First-principles data

bare W(110), reaction SiMe2(nBu)(NMe2) → SiMe2(nBu)* + NMe2* (SiMe2(nBu)(NMe2) = butyl(dimethylamino)dimethylsilane), 1.13 nm² cell, gas at 10 Pa / transition-state theory on rev-vdW-DF2//r2SCAN+rVV10 (remark: this method missed its lab check on sticking probabilities; a lower path may exist; crowded by its periodic images; with estimated vibrations) / log10 of the first-order rate constant for reaction of the adsorbed species, in s⁻¹, at 250 °C 7.0
amorphous HfO2 surface with an OH density of 6.7 nm⁻², reaction O-H* + HfCl4 → O-HfCl3* + HCl at a full inhibitor layer of ethanethiol (bound by EtSH + OH* → C2H5S* + H2O; 3.3 per nm²), less one molecule per cell,, 1.19 nm² supercell, gas pressure 10 Pa / transition-state theory on rev-vdW-DF2//r2SCAN+rVV10 (remark: not checked against measurements; one patch of a glass that a learned potential made; with estimated vibrations) / log10 of the first-order rate constant for reaction of the adsorbed species, in s⁻¹, at 250 °C 0.6
amorphous SiO2 surface with an OH density of 4.1 nm⁻², reaction O-H* + Ru(chd)(CO)3 → O-Ru(CO)3(chd·H)* (Ru(chd)(CO)3 = tricarbonyl(1,3-cyclohexadiene)ruthenium) at a full inhibitor layer of butylphosphonic acid (bound by BuPO3H2 + OH* → PC4H10O3* + H2O; 3.4 per nm²), less one molecule per cell,, 1.45 nm² supercell, gas pressure 10 Pa / transition-state theory on HSE06-D3(BJ)//r2SCAN+rVV10 (remark: not checked against measurements; one patch of a glass that a learned potential made; the slab has a lower form; with estimated vibrations) / log10 of the first-order rate constant for reaction of the adsorbed species, in s⁻¹, at 250 °C -13.6
amorphous Al2O3 surface with an OH density of 7.2 nm⁻², reaction MoCp2H2 → MoH(C5H5)2* + H* (MoCp2H2 = bis(cyclopentadienyl)dihydridomolybdenum), 1.11 nm² supercell, gas pressure 10 Pa / transition-state theory on optB88-vdW//r2SCAN+rVV10 (remark: r2SCAN+rVV10 missed its lab check on sticking probabilities; one patch of a glass that a learned potential made; the slab has a lower form; with estimated vibrations) / log10 of the first-order rate constant for reaction of the adsorbed species, in s⁻¹, at 250 °C -5.5
clean TiN(100) surface, reaction Mo(PhEt)2 → Mo(PhEt)* + PhEt* (Mo(PhEt)2 = bis(ethylbenzene)molybdenum) at a full inhibitor layer of pyridine (bound by pyridine → C5H4N* + ½ H2; 4.5 per nm²), 1.78 nm² supercell, gas pressure 10 Pa / transition-state theory on rev-vdW-DF2//r2SCAN+rVV10 (remark: not checked against measurements; from a constrained structure, not a true saddle; its electronic state is in doubt; with estimated vibrations) / log10 of the first-order rate constant for reaction of the adsorbed species, in s⁻¹, at 250 °C -69.6
clean (0001) surface of ruthenium, reaction Hf(NMe2)4 → Hf(NMe2)3* + NMe2* (Hf(NMe2)4 = tetrakis(dimethylamido)hafnium) at a full inhibitor layer of 1,2,4-triazole (bound by triazole → C2H3N3*; 3.8 per nm²), 1.57 nm² supercell, gas pressure 10 Pa / transition-state theory on optB88-vdW//r2SCAN+rVV10 (remark: not checked against measurements; an unconfirmed saddle; the inhibitors move aside, over an unknown barrier; with estimated vibrations) / log10 of the first-order rate constant for reaction of the adsorbed species, in s⁻¹, at 250 °C -4.2
amorphous Si3N4, surface groups: 4.3 NH2/nm² + 4.3 NH/nm², reaction N-H* + Ru(tmm)(CO)3 → N-Ru(CO)3(tmm·H)* (Ru(tmm)(CO)3 = tricarbonyl(trimethylenemethane)ruthenium) at a full inhibitor layer of benzoic acid (bound by PhCOOH + NH2* → C7H5O2* + NH3; 4.3 per nm²), less one molecule per cell,, 1.16 nm² supercell, gas pressure 10 Pa / transition-state theory on HSE06-D3(BJ)//r2SCAN+rVV10 (remark: not checked against measurements; from a constrained structure, not a true saddle; its edge-sharing tetrahedra may be unusually reactive; one patch of a glass that a learned potential made; the slab has a lower form; the true top may be higher; with estimated vibrations) / log10 of the first-order rate constant for reaction of the adsorbed species, in s⁻¹, at 250 °C -15.9
Si(100)-(2×1), with one H on each dimer atom, reaction BuPO3H2 → O2P(OH)Bu* + H* (by O-H scission, opening one of the surface's Si-Si bonds; BuPO3H2 = butylphosphonic acid), 1.18 nm² cell, gas at 10 Pa / transition-state theory on ωB97M-V//r2SCAN+rVV10 (remark: r2SCAN+rVV10 missed its lab check on sticking probabilities; a lower path may exist; with estimated vibrations) / log10 of the first-order rate constant for reaction of the adsorbed species, in s⁻¹, at 250 °C 1.0